{"formula": "triclinic Sn₂FeBaF₈", "sg": "P1̄", "xc": "r2SCAN+U", "magnetisation [T]": 0.24}
{"formula": "Ti3Fe8Sn", "sg": "R3m", "xc": "r²SCAN", "magnetisation [T]": 1.10, "spin polarisation at Fermi level [%]": -10}
{"formula": "ZnFe2O4", "sg": "R3m", "xc": "r2SCAN+U", "magnetisation [T]": 0.78, "measured": "ZnFe2O4 (cubic spinel, Fd-3m): saturation magnetisation 0.289 T (film, nanostructure, 298 K, as-sputtered in 27 mTorr O2, nanocrystalline, cation-disordered)"}
{"formula": "Ta3Co8Al", "sg": "P3m1", "xc": "r²SCAN", "magnetisation [T]": 0.97, "spin polarisation at Fermi level [%]": -34}
{"formula": "V3O5F", "sg": "Pm", "xc": "r2SCAN+U", "magnetisation [T]": 0.51}
{"formula": "AgCo2F12", "sg": "P-1", "xc": "r2SCAN+U+rVV10", "magnetisation [T]": 0.58}
{"formula": "Fe5Sb2", "sg": "Ibam", "xc": "r²SCAN", "magnetisation [T]": 1.48, "spin polarisation at Fermi level [%]": -33}
{"formula": "tetragonal GaCoRh₂", "sg": "P4/mmm", "xc": "r²SCAN", "magnetisation [T]": 0.70, "spin polarisation at Fermi level [%]": -72}
{"formula": "tetragonal Co₂Fe₅", "sg": "I4/mmm", "xc": "r²SCAN", "magnetisation [T]": 2.49, "spin polarisation at Fermi level [%]": -38}
{"formula": "Cs3CeAc2Te6", "sg": "C2/m", "xc": "r2SCAN+rVV10", "magnetisation [T]": 0.022}
{"formula": "cubic CdRuGd₄", "sg": "F4̄3m", "xc": "r²SCAN", "magnetisation [T]": 2.19, "spin polarisation at Fermi level [%]": 14}
{"formula": "tetragonal Rh₃CrSr₈O₁₆", "sg": "I4̄2m", "xc": "r²SCAN", "magnetisation [T]": 0.031, "spin polarisation at Fermi level [%]": -100}
{"formula": "MgCr3(SO4)3(SeO4)3", "sg": "P1", "xc": "r2SCAN+U", "magnetisation [T]": 0.21}
{"formula": "monoclinic CuY₂", "sg": "C2/m", "xc": "r²SCAN", "magnetisation [T]": 0.11, "spin polarisation at Fermi level [%]": -5}
{"formula": "trigonal Zn₂Ni₂Ca₃P₄", "sg": "P3̄m1", "xc": "r²SCAN", "magnetisation [T]": 0.032, "spin polarisation at Fermi level [%]": -38}
{"formula": "cubic Ru₂Eu₂O₇", "sg": "Fd3̄m", "xc": "r²SCAN", "magnetisation [T]": 1.04, "spin polarisation at Fermi level [%]": 64}